Calculated properties

RbKMgCl4 [I4mm] was studied in r2SCAN+rVV10, where its field gradient Vzz (Rb) equals -1.40 ×10²¹ V/m², its field gradient's asymmetry (Rb) equals 0.00, its quadrupole coupling size (Rb) equals 4.53 MHz, its highest NQR line (Rb) equals 2.26 MHz, its field gradient Vzz (K) equals -0.48 ×10²¹ V/m² and its field gradient's asymmetry (K) equals 0.00.
Co5Zn2SiB2 [#127] was studied in r²SCAN, where its electrons per atom (filled shells, Co 3d) equals 8.0, its band centre from the Fermi level (filled shells, Co 3d) equals -2.11 eV, its electrons per atom (filled shells, Zn 3d) equals 10, its band centre from the Fermi level (filled shells, Zn 3d) equals -7.48 eV, its electrons per atom (filled shells, Si 3p) equals 3.1 and its band centre from the Fermi level (filled shells, Si 3p) equals -4.98 eV.